Within r²SCAN, monoclinic TaMo₅N₉ (space group Cm, no. 8) is found to have an E_coh of 5.93 eV atom⁻¹ and an electronic DOS g(E_F) of 0.16 per eV per atom.
rhombohedral KSc₄Zr₄Nb₂C₉F₂ (space group R3̄m, no. 166) was studied in r2SCAN+rVV10, where its E_coh equals 6.97 eV atom⁻¹ and its electronic DOS g(E_F) equals 0.348 per eV per atom.
orthorhombic AlB₄C₆N₂ (space group Amm2, no. 38) was studied in r²SCAN, where its E_coh equals 6.73 eV atom⁻¹.
Within r²SCAN, Ti2HgO (space group R-3m) is found to have an E_coh of 4.54 eV atom⁻¹ and an electronic DOS g(E_F) of 0.385 per eV per atom.
hexagonal CaZn₃Al₂ (space group P6/mmm, no. 191) was studied in r²SCAN, where its E_coh equals 2.50 eV atom⁻¹ and its electronic DOS g(E_F) equals 0.346 per eV per atom.
hexagonal LiTi₂O₂N (space group P6₃/mmc, no. 194) was studied in r²SCAN, where its E_coh equals 6.12 eV atom⁻¹ and its electronic DOS g(E_F) equals 0.28 per eV per atom.
La3Th2Ti2N8 (space group I4mm) was studied in r²SCAN, where its E_coh equals 6.51 eV atom⁻¹ and its electronic DOS g(E_F) equals 0.11 per eV per atom.
orthorhombic LaY₃Hf₂Ta₂N₁₀ (space group Amm2, no. 38) was studied in r²SCAN, where its E_coh equals 6.86 eV atom⁻¹.
Within r²SCAN, monoclinic MoCrAl₃Si (space group C2, no. 5) is found to have an E_coh of 4.32 eV atom⁻¹ and an electronic DOS g(E_F) of 0.421 per eV per atom.
Within r²SCAN, ScTi8N11 (space group C2/m) is found to have an E_coh of 6.44 eV atom⁻¹ and an electronic DOS g(E_F) of 0.205 per eV per atom.
trigonal Sc₂Zr₃HgB₈Bi (space group P3m1, no. 156) was studied in r²SCAN, where its E_coh equals 6.02 eV atom⁻¹ and its electronic DOS g(E_F) equals 0.205 per eV per atom.
hexagonal NaY₂S₃ (space group P6₃/mmc, no. 194) was studied in r²SCAN, where its E_coh equals 5.15 eV atom⁻¹ and its electronic DOS g(E_F) equals 0.396 per eV per atom.